DFT results

tetragonal NdZnSbO (P4/nmm)
functional: py-sc-fermi, on r2SCAN's energies with HSE06's band edges
EF − EV at 300 K: -0.09 eV
log₁₀(p/cm⁻³) at 300 K: 20.8

tetragonal Zn2OSe (I-42d)
functional: py-sc-fermi, on r2SCAN's energies with HSE06's band edges
EF − EV at 300 K: 0.76 eV
log₁₀(p/cm⁻³) at 300 K: 7.8
log10 of the dissolved p-type dopant concentration in atoms/cm³: 19.0

Ti4SnO10 (P-1)
functional: py-sc-fermi, on r2SCAN's energies with HSE06's band edges
EF − EV at 300 K: 0.81 eV
log₁₀(p/cm⁻³) at 300 K: 6.2

monoclinic Pb5Zr3Ti2O15 (Cm)
functional: py-sc-fermi, on r2SCAN's energies with HSE06's band edges
EF − EV at 300 K: 0.99 eV
log₁₀(p/cm⁻³) at 300 K: 2.9
log10 of the dissolved p-type dopant concentration in atoms/cm³: 19.1